First-principles data

compound & space group & system & functional & remark & ⁴³Ca Fermi-contact hyperfine constant [MHz] & anisotropic ⁴³Ca hyperfine constant b (A∥ = a + 2b) [MHz] \\
\hline
alpha-alumina & #167 & (Cl_O–Ca_Al) defect complex, charge +1, spin 1/2, about C1 symmetry, nucleus: Ca with 7 O at 2.09 to 2.86 Å and 1 Cl at 2.51 Å, part of the defect, 4.0 Å from the atom with the most spin & r2SCAN on HSE06 geometries & the isotropic part lacks core polarization & -11.4 & -4.01 \\